First-principles data

2H-tungsten diselenide, Ba_W defect | HSE06 hybrid DFT | ZPL position for hole capture by a center of charge -2: 1.04 eV | Franck–Condon shift for hole capture at charge -2: 0.05 eV | free-to-bound emission peak (radiative hole capture, initial q = -2): 0.98 eV | PL FWHM (300 K, hole capture, initial charge -2): 0.12 eV